{"formula": "RuO4 adsorbed on the clean NiSi(010) surface, indexed in the Pnma setting with b shortest", "case": "coverage 0.89 per nm², intact", "xc": "r2SCAN+rVV10", "remark": "partly dissociated, with a bond stretched by over 18%; the thin slab distorts; the surface is metastable, as it has a lower form; at best metastable, as a reacted form is lower in r2SCAN+rVV10", "shortest bond from adsorbate Ru to surface Ni [Å]": 2.76, "shortest bond from adsorbate O to surface Ni [Å]": 1.84, "shortest bond from adsorbate O to surface Si [Å]": 1.60, "largest adsorption-induced change in Ru-O bond length [Å]": 0.394}